the gas-phase reaction Ru(EtCp)(dmpd) + Si(NH2)4 → Ru(EtCp)(NH2) + Si(NH2)3(CH(C(CH2)(CH3))2) (second reactant: a molecular model of an amino group; surface modeled: silicon nitride; dmpd: 2,4-dimethylpentadienyl) was studied in PW6B95-D3(BJ)//ωB97X-D3(BJ) (remark: not checked against measurements; another of the model's groups binds in the highest saddle, which may lie too low), where its transition-state enthalpy at 298 K (relative to the separated reactants, singlet path, step 1 of 2) equals 194.7 kJ/mol. the gas-phase protolysis SiH2INH2 + NH3 → SiH2(NH2)2 + HI was studied in PW6B95-D3(BJ)//ωB97X-D3(BJ) (remark: the same calculation in ωB97M-V missed its lab check on activation energies; a lower saddle may exist), where its transition-state enthalpy at 298 K (relative to the separated reactants, singlet path, step 1 of 2) equals 34.3 kJ/mol.